Calculated properties

compound	space group	case	functional	Ir isomer shift relative to Ir metal [mm/s]
Ti2IrAu	P4/mmm, No. 123	193Ir Mössbauer parameters	DFT-r2SCAN	1.41
V2Ni5Ir2	P-1	193Ir Mössbauer spectrum	DFT-r2SCAN	1.39
double perovskite Gd2MgIrO6	-	193Ir Mössbauer parameters	DFT-r2SCAN	-1.03
MgRh2IrB	P4/mmm	193Ir Mössbauer spectrum	DFT-r2SCAN	-0.25